DFT results

With DFT (PBEsol), we obtain for hcp copper [P6₃/mmc] (+3% (112̄0) biaxial strain, out-of-plane dimension fixed) a softest optical mode frequency at q = 0 (negative if unstable) of 91.38 1/cm.

Calculations on AgO [P42/mmc] with DFT (PBEsol) yield a softest optical mode frequency at q = 0 (negative if unstable) of 118.7 1/cm.

With GFN1-xTB (tight binding), we obtain for B20 cobalt monosilicide [P2₁3] (-2% (001) biaxial strain) a softest optical mode frequency at q = 0 (negative if unstable) of 165.0 1/cm.

With DFT (PBE), we obtain for w-indium mononitride (-0.75% (101̄0) biaxial strain) a softest optical mode frequency at q = 0 (negative if unstable) of 83.53 1/cm.

Calculations on NiAs-type nickel monotelluride (+1% (0001) biaxial strain, out-of-plane dimension fixed) with PW91 yield a softest optical mode frequency at q = 0 (negative if unstable) of 40.07 1/cm.

Calculations on MgCdScGa₃O₈ [R3m] with MACE-MPA-0 (machine-learned potential) yield a softest optical mode frequency at q = 0 (negative if unstable) of 115.7 1/cm.

With DFT (r2SCAN), we obtain for TaWN₂ [Pmm2] a softest optical mode frequency at q = 0 (negative if unstable) of 142.3 1/cm.

Calculations on NbAs [I41md] (+1.2% biaxial strain in the (001) plane) with DFT (PBEsol) yield a softest optical mode frequency at q = 0 (negative if unstable) of 147.8 1/cm.

With DFT (PBEsol), we obtain for MgCdTe₂ [P3m1] (-0.75% (0001) biaxial strain) a softest optical mode frequency at q = 0 (negative if unstable) of 30.97 1/cm and an average high-frequency dielectric constant of 6.913.

With Stillinger-Weber (force field), we obtain for Hg2SSe [P3m1] (-1% biaxial strain in the (0001) plane) a softest optical mode frequency at q = 0 (negative if unstable) of 49.93 1/cm.

With DFT (LDA), we obtain for AuInO₂ [R3̄m] (same cell size and shape as AgInO₂) a softest optical mode frequency at q = 0 (negative if unstable) of 91.43 1/cm.

With optB88-vdW, we obtain for Sb2TeSe [R-3m] (remark: doubtful: it relaxed to a cell whose proportions differ from the given one's by over 8%) a softest optical mode frequency at q = 0 (negative if unstable) of 78.28 1/cm.